Q: What does r2SCAN+rVV10 give for a sheet of WSeTe (P63mc) (1 layer) (remark: doubtful)?
A: The ionization energy is 4.73 eV.

Q: What does HSE06@PBE give for the (11-20) surface of LiNbS3 (R3c) (12.6 Å film)?
A: The ionization energy is 6.63 eV.

Q: What does PBE give for the (100) surface of YSc4N5 (C2/m) (18.6 Å film)?
A: The ionization energy is 3.84 eV.

Q: What does rVV10 give for a sheet of CdCl2 (cadmium chloride) (R-3m) (3 layers)?
A: The ionization energy is 8.04 eV.

Task: estimate the PBEsol result for the (0001) surface of RbSn3 (P63/mmc) (10.7 Å film).
Answer: ionization energy 3.59 eV

Q: What does PBE give for the (010) surface of ordered Zr0.5Ti0.5O2 (P2/c) (11.0 Å film)?
A: The ionization energy is 5.84 eV.

Q: What does PBEsol give for the (100) surface of In2GaAs3 (I-4m2) (6.3 Å film)?
A: The ionization energy is 4.89 eV.

Q: What does PBE give for the (010) surface of HfSnO4 (Cmmm) (6.9 Å film)?
A: The ionization energy is 7.52 eV.

Task: estimate the PBEsol result for the (100) surface of BaHfTe3 (Pnma) (12.0 Å film).
Answer: ionization energy 5.08 eV

Task: estimate the PBEsol result for the (11-20) surface of Cd2HgSeTe2 (P3m1) (9.0 Å film).
Answer: ionization energy 5.26 eV

Q: What does LDA give for a sheet of Bi2Te2S (R3m) (3 layers) (remark: doubtful)?
A: The ionization energy is 4.40 eV.

Task: estimate the LDA result for a sheet of SiSSe (remark: doubtful).
Answer: ionization energy 6.06 eV

Task: estimate the PBE result for the (101) surface of TlSe-type thallium indium ditelluride (I4/mcm) (10.7 Å film).
Answer: ionization energy 4.52 eV

Q: What does HSE06@PBE give for the (010) surface of Ga3PAs2 (Imm2) (18.0 Å film)?
A: The ionization energy is 5.35 eV.

Task: estimate the LDA result for a sheet of Ga6Te3SeS2 (remark: doubtful).
Answer: ionization energy 5.01 eV

Task: estimate the LDA result for the (100) surface of ordered HgSe0.8Te0.2 (I-4m2) (4.4 Å film).
Answer: ionization energy 5.35 eV

As measured, PbTe (Fm-3m) has an ionisation energy of 5 eV (photoemission threshold).
Task: estimate the vdW-DF-cx result for the (001) surface of rock-salt PbTe (Fm-3m) (16.1 Å film).
Answer: ionization energy 4.64 eV

Q: What does SCAN give for the (010) surface of ordered Sc0.75In0.25N (P21/m) (4.9 Å film)?
A: The ionization energy is 3.81 eV.

Q: What does PBEsol give for the (11-20) surface of ordered Sn0.25Si0.25Ge0.5 (R3m) (4.1 Å film, hydrogen-capped)?
A: The ionization energy is 4.95 eV.

Task: estimate the PW91 result for the (10-10) surface of Hf3As2S3 (P-62m) (6.2 Å film).
Answer: ionization energy 3.40 eV

Q: What does PBE give for a sheet of ordered GeS0.5Se0.5?
A: The ionization energy is 4.36 eV.

Q: What does HSE06@PBE give for a sheet of SrSbSe3 (R-3) (1 layer)?
A: The ionization energy is 6.51 eV.

Task: estimate the HSE06@PBE result for a sheet of Ge2Sb2Se5 (P-3m1) (1 layer).
Answer: ionization energy 5.42 eV

Q: What does HSE06@PBE give for a sheet of WSSe (R3m) (1 layer) (remark: doubtful)?
A: The ionization energy is 6.01 eV.

Q: What does rSCAN give for the (100) surface of BaHCl (P4/nmm) (8.8 Å film)?
A: The ionization energy is 5.22 eV.

Q: What does PBEsol give for the (001) surface of rock-salt yttrium nitride (14.6 Å film)?
A: The ionization energy is 3.28 eV.

Q: What does PBE give for the (010) surface of ordered Hf0.5Ti0.5O2 (P21212) (10.1 Å film)?
A: The ionization energy is 6.75 eV.

Q: What does rev-vdW-DF2 give for a sheet of InS (P-6m2) (3 layers)?
A: The ionization energy is 6.13 eV.

Q: What does PBE give for the (010) surface of Li2GaAlO4 (C2/m) (4.3 Å film)?
A: The ionization energy is 5.32 eV.

Q: What does HSE06@PBE give for the (100) surface of ordered Mg0.5Zn0.5O (Pmn21) (9.9 Å film)?
A: The ionization energy is 7.26 eV.

Q: What does PBE give for the (110) surface of γ-CuBr (F-43m) (10.1 Å film)?
A: The ionization energy is 5.03 eV.

Q: What does HSE06 give for the (110) surface of zinc-blende indium nitride (8.9 Å film)?
A: The ionization energy is 5.85 eV.